Computed values

[BEEF-vdW] ordered Hf0.5Zr0.5TaSi(100) surface (space group I4mm, tetragonal), d_slab = 3.8 Å: surface energy = 2.47 J/m²
[HSE06] TlK2PO4(100) surface (space group Imm2, orthorhombic), d_slab = 14.2 Å: electron affinity = 2.32 eV
[LDA] Sn3S2Se4, neutral Va(Sn) (next to 1 S and 5 Se) in a sheet, pure-element reservoirs, 27-atom supercell (remark: doubtful: it includes the strain energy of another functional's geometry): defect formation energy = 2.39 eV
[HSE06] LaCo4B (space group P6/mmm), Zr substituting for La (18-fold site), 1 in 6: density of states within about 0.4 eV of the Fermi level = 0.352 states/eV per atom, spin polarisation near the Fermi level = -6.20 %, net spin moment of the cell = 36 μB, largest spin moment on one atom = 2.021 μB
[PBEsol+DMFT] Ga2V2Nb(001) surface (space group C2/m, monoclinic), d_slab = 14.5 Å: largest lasting moment of a d shell in the paramagnet = 1.315 μB, largest instantaneous moment of a d shell = 2.332 μB, mass enhancement of the quasiparticles = 1.736
[PBEsol] Fe5CoNi4, (110) film, about 8 Å thick ({310} on the underlying tetragonal axes), with Pd for the outermost Fe: mean distance to the nearest neighbour = 2.428 Å, height between the outermost atoms = 7.379 Å, distance from a replaced site to the nearest atom of the rest of the film = 2.540 Å
[PBEsol] ScLiK2Cl6 (space group I4/m, tetragonal), Ba(K), 1/10 substitution: net spin moment of the cell = 1 μB, largest spin moment on one atom = 0.152 μB
[MN15-L] Ti4WNbSi2C8 (space group Pm, monoclinic): density of states within about 0.4 eV of the Fermi level = 0.291 states/eV per atom